[TeO(H2PO4)2(OH)3]⁻(aq), octahedral, singlet, ligand bound by 2 phosphoryl O, protonated at phosphoryl O ×4; ligand, in any protonation state: phosphate by B3LYP-D4/C-PCM with 12 explicit outer waters (remark: a species may have a lower form) → mean Te–O_phosphoryl distance 2.066 Å, mean Te–O(oxido) bond length 1.903 Å, mean Te–O(hydroxido) bond length 1.938 Å, nHB donated to outer-shell waters 4, number of solute–outer water hydrogen bonds with the solute as acceptor 7